Simulation summary

PBE+D3(BJ) gives Hf2SSe3 (P3m1) ((0001) in-plane biaxial strain of -1.5%) a strain normal to the (0001) plane of 0.554 %.